Within r²SCAN on HSE06 geometries, Be on Si's site next to vanadium (V, which isn't a vacancy) on Si's site in 4H-SiC (P63mc) (4H polytype, charge -2, spin 1/2, on the hexagonal site of Si and the quasi-cubic site of Si, about Cs symmetry, nucleus: V with 4 C at 1.85 to 2.09 Å, part of the defect and with the most spin) (remark: transition-metal guests' couplings missed their lab check; the orbital term is left out, and may be large) is found to have an isotropic part of the ⁵¹V A tensor of -32.7 MHz and a dipolar ⁵¹V hyperfine coupling T (A∥ = a_iso + 2T) of -81.6 MHz.